low-cristobalite SiO2(101) with 4.9 single silanol groups per square nanometre, reaction O-AlMe2* + H → O-AlMe* + CH4 (ligand's removal by a hydrogen atom; following O-H* + AlMe3 → O-AlMe2* + CH4; the grafted Al is bonded to one O and one OH of the surface), 1.63 nm² surface cell by r2SCAN+rVV10 (remark: not checked against measurements) -> energy barrier measured from the adsorbed state 0.65 eV, transition state energy with respect to the isolated reactants 0.56 eV, barrier for the back reaction of the adsorbed products 1.73 eV, max(E_j − E_i) over all states i and later states j of the reaction path, including the desorbed state 0.65 eV
low-density amorphous InGaZnO4 (5.53 g/cm³), Ga atom (bonded to 4 O; 3.88 Å from the defect) at an O vacancy (charge 0; the missing O was bonded to 2 Ga and 2 Zn; nearest metals Ga at 1.2 Å, Zn at 1.8 Å, Zn at 1.9 Å, Ga at 2.6 Å and Ga at 2.9 Å) by r2SCAN (remark: not checked against measurements; a learned potential made the glass; with the core hole its sign may differ) -> initial-state contribution to the Ga 1s binding energy shift from the average over Ga atoms in the defect-free film 0.18 eV, initial-state Ga 1s core-level shift (CLS) from the same atom's binding energy in the pristine structure 0.17 eV
reaction RuCp2* → Ru(cyclo[CCHCHCHCH])(Cp)* + H* on Al-terminated RuAl(100) precovered with 5.0 C2H5 per nm², surface cell area 1.61 nm² by rev-vdW-DF2 (remark: this method missed its lab check on clean surfaces' barriers) -> forward barrier E_a,fwd, referenced to the adsorbed reactant 2.05 eV, apparent activation energy relative to the gas-phase reactant 1.58 eV, transition-state destabilisation relative to the clean surface, both energies referenced to the gas (positive = less stable) 1.17 eV
interstitial Cu at the Σ5 (001) twist grain boundary in diamond-cubic Si, most stable site, charge 0, one solute atom per 1.48 nm² by r2SCAN -> nearest Si neighbour distance from the Cu solute 2.36 Å, q_Bader of the Cu solute 0.00 e, local magnetic moment of the Cu solute from Hirshfeld analysis 0.06 Bohr magnetons, V_Voronoi of the Cu solute 15.3 Å^3